{"compound": "bond scission in MoF5* yielding MoF4* + F* on Si-terminated Mo3Si(110) after adsorption of an additional 17.7 Si atoms nm⁻²", "system": "supercell area of 1.35 nm²", "method": "rev-vdW-DF2", "remark": "the barrier may be too high, as the path starts above the reactants' lowest state; the surface itself rearranges; the search may have missed a lower arrangement of the layer; the barrier may be too low, as DFT didn't follow the whole path", "breaking Mo-F bond distance at the TS [Å]": 2.72, "ν‡ (magnitude of the imaginary frequency, fixed slab) [cm^-1]": 82, "net Bader charge on the adsorbate in the activated complex [e]": -2.57, "zero-point vibrational energy correction to the forward reaction barrier [eV]": -0.01}
{"compound": "surface reaction MoF6_ads → MoF5_ads + F_ads on Mo(321) with 7.2 × 10¹⁴ cm⁻² of preadsorbed CO", "system": "supercell area of 1.11 nm²", "method": "rev-vdW-DF2", "remark": "the layer rearranges into a higher form than its reference, and a lower one may exist", "breaking Mo-F bond distance at the TS [Å]": 2.57, "ν‡ (magnitude of the imaginary frequency, fixed slab) [cm^-1]": 82, "net Bader charge on the adsorbate in the activated complex [e]": -1.96, "zero-point vibrational energy correction to the forward reaction barrier [eV]": 0.02}
{"compound": "MoF5* + SiI3* → MoF4* + SiFI3* on Mo5Si3(110) (Si termination)", "method": "rev-vdW-DF2", "breaking Mo-F bond distance at the TS [Å]": 2.03, "length of the forming F-Si bond in the transition state [Å]": 2.28, "ν‡ (magnitude of the imaginary frequency, fixed slab) [cm^-1]": 147, "net Bader charge on the adsorbate in the activated complex [e]": -1.18, "zero-point vibrational energy correction to the forward reaction barrier [eV]": -0.04}